Calculated properties

When (Sr, Ta) co-doped monoclinic ZrO2 (P21/c) with 6.25% Sr and 12.5% Ta on the cation sites (zero external stress, random alloy modelled by one Zr26Ta4Sr2O64 SQS) is calculated with HSE06, the mean static permittivity (at fixed strain) is 21.0, the lowest principal static permittivity (at fixed strain) is 16.9, the middle principal static permittivity (at fixed strain) is 22.1 and the highest principal static permittivity (at fixed strain) is 23.8.
When an In atom (neighbours O at 2.04, 2.07, 2.14, 2.18 and 2.38 Å; nearest metal Ga at 2.91 Å; 3.25 Å from the defect) at an O vacancy (charge +2; the missing O was bonded to 1 In and 2 Ga; nearest metals Ga at 2.1 Å, Ga at 2.4 Å, Ga at 2.8 Å, In at 3.2 Å and Ga at 3.4 Å) in amorphous In-Ga oxide (In:Ga = 1:2) is calculated with r2SCAN ΔSCF (remark: not checked against measurements; a learned potential made the glass; includes a lasting rearrangement of the glass; without the cell's charged background, about 0.2 eV higher per unit of positive charge), the core-level In 3d binding-energy shift (relative to its element's mean in the defect-free film) is 0.40 eV.
We ran r2SCAN+rVV10 on V_O near the interface of m-HfO2 (001) over amorphous SiO2 (2.2 Å into the amorphous SiO2 from interface 1, total charge 0, reaction: among the atoms of Si-Si + NH3, a step that breaks Si-Si and N-H and forms Hf-O, Hf-N, Hf-O, Si-O and Si-H) (remark: one path at one site in one model; a more direct path may be much lower; not checked against measurements) and found that its energy of the transition state relative to the neutral site alone and NH3 in the gas is 0.08 eV.
We ran r2SCAN+rVV10 on the etch step (*N)3SiF + H(g) → (*N)2SiF• + *NH (H• breaking the Si-N back bond, from the N side) on a-Si3N4 (4.3 F nm⁻², 4.3 NH nm⁻²) (one Si whose initial neighbour distances are F 1.58, N 1.73, N 1.77, N 1.80 Å, with the 1.73 Å bond the one that breaks, in a 1.16 nm² cell) (remark: its edge-sharing tetrahedra may be unusually reactive; one patch of a glass that a learned potential made; one site of one small amorphous model; other bonds change too; the surface is metastable, as it has a lower form) and found that its length of the new N-H bond in the product is 1.02 Å.